DFT results

compound & theory & remark & result \\
\hline
formation of Mo(SiF₃)F₄ from MoF₅ and SiF₂ via gas-phase insertion & ωB97X-D3(BJ) & - & Hirshfeld partial charge on Mo in the reaction product 0.88 e; Hirshfeld partial charge on Si in the reaction product 0.48 e \\
gas-phase oxidative addition MoHCp(CO)2 + SiH2Cl2 → MoH2(SiHCl2)Cp(CO)2 & ωB97X-D3(BJ) & the bond is only partly broken in the product & Hirshfeld partial charge on Mo in the reaction product 0.29 e \\
gas-phase oxidative addition MoCp(CO)(NO) + HBr → MoHCpBr(CO)(NO) & ωB97X-D3(BJ) & the path may end in a higher isomer of the product & Hirshfeld partial charge on Mo in the reaction product 0.41 e \\
the gas-phase addition MoOCl4 + HBr → Mo(OH)BrCl4 & ωB97X-D3(BJ) & - & Hirshfeld partial charge on Mo in the reaction product 0.76 e \\